DFT results

Q: What does GGA-PBEsol give for Se on the Sb site (site 1 of 6) in In$_5$Al$_3$As$_2$Sb$_6$ (Pm) (1 in 12) (remark: doubtful)?
A: The substitution energy E$_{sub}$ is -0.37 eV.

Task: estimate the r²SCAN result for the (100) surface of Pt$_2$Sn (I4/mmm) (3.9 Å film).
Answer: E$_{surf}$ 1.46 J/m2